Computed values

Task: estimate the HSEsol result for a (11-20)-oriented surface of alpha-GeTe (R3m, No. 160) (slab thickness = 6.3 Å).
Answer: calculated bandgap 0.99 eV
Experiment gives bulk GeTe (R3m) an optical gap of 0.8 eV (crystalline, approximate absorption edge, probably Burstein-shifted above the true gap).